Computed values

CoSi2 in Fm-3m, #225, Cr_{i} diffusion / optB86b-vdW on r2SCAN geometries / magnetic moment of Cr (in the lowest state): 1.23 μB